Simulation summary

| formula | theory | remark | n-type barrier height [eV] |
|---|---|---|---|
| Nb₃Pt(111) contact to BiPO₄(0001) | r2SCAN+rVV10 with HSE06 band edges | this method failed a lab check: a barrier's change between two metals on one substrate | 1.16 |